Simulation summary

We ran vdW-DF-cx on ilmenite CdTiO3 in R-3 and found that its ρ_calc is 5.88 g/cm^3 and its formation energy with respect to competing phases is -25 meV atom⁻¹. In the lab, it shows a density of 5.8 g/cm³ (ilmenite).
When LiMn₂O₈P₂ in P1, no. 1 is calculated with r²SCAN (remark: the magnetic order is undecided), the max. atomic moment is 3.99 μB, the magnetisation μ0M is 0.76 T, the abs((N_↑ − N_↓)/(N_↑ + N_↓)) at EF is 100 % and the energy gain of the FM state over the most stable alternative spin configuration is 5 meV per magnetic atom.
When FHg₇NiO in C2/m, no. 12 is calculated with r²SCAN, the max. atomic moment is 1.56 μB, the magnetisation μ0M is 0.00 T, the abs((N_↑ − N_↓)/(N_↑ + N_↓)) at EF is 0.0 % and the energy gain of the FM state over the most stable alternative spin configuration is -44 meV per magnetic atom.
We ran LAK on KMg₄P₃ in R3̄m, no. 166 and found that its E_form is -0.8 eV per atom.